Calculated properties

Calculations on the etch step (*O)SiF3 + F(g) → *O• + SiF4(g) (F• breaking the last Si-O back bond, from the Si side; once the site has reacted with 2 HF) on amorphous SiO2 with 4.1 F per nm² (at a site where one Si atom starts bonded to F at 1.56, F at 1.57, F at 1.57, O at 1.60 Å, 1.45 nm² cell) with HSE06-D3(BJ)//r²SCAN+rVV10 with a CCSD(T) cluster correction (remark: not checked against measurements; one patch of a glass that a learned potential made; one site of one small amorphous model; the surface is metastable, as it has a lower form) yield an energy of adsorption before the reaction step (negative if bound) of 0.00 eV, a ΔE_r from isolated reactants to desorbed products of -0.30 eV, an energy change from the separated reactants to the products as adsorbed, desorption not included of -0.72 eV and an energy of the desorbed gaseous product relative to its adsorbed state of 0.42 eV.